Crystal & Symmetry & System & Functional & Average Be–O bond length over 2 bonds to the defect Be [Å] & net μ_spin [Bohr magnetons] \\
\hline
β-Ga2O3 & C2/m & Be on Ga's site next to Zn on Ga's site, charge -1, at a 4-fold site of Ga and a 6-fold site of Ga, C1 symmetry & DFT (r2SCAN) & 1.627 & 1 \\